amorphous InGaZnO4 (a-InGaZnO4), O atom (neighbours Ga at 1.79 Å (which has 4 O), In at 2.02 Å (5 O)), defect-free, quenched sample 8, 1 eV broadening, energy scale calibrated to ZnO's measured peak
functional: r2SCAN with half a core hole
remark: such values missed their lab check; a learned potential made the glass
onset of the O K-edge absorption (where the cross-section reaches 0.25 Mb): 531.12 eV
centroid of the O K-edge absorption (over 528 to 548 eV): 538.40 eV
peak energy of the O K-edge absorption (1st of 2 peaks): 536.0 eV
peak energy of the O K-edge absorption (2nd of 2 peaks): 545.4 eV